Crystal & System & Functional & Remark & Adsorption-induced change in the spin magnetic moment of the ferromagnetic slab [μB per molecule] \\
\hline
bare Ni(111) & ordered monolayer of the amine C6H7N (R-NH2 → RNH2*, R = phenyl), 3.85 molecules per nm², 2 per cell & r²SCAN+rVV10 on rev-vdW-DF2 geometries & not checked against measurements; uncertain by about 0.2 μB & -0.4 \\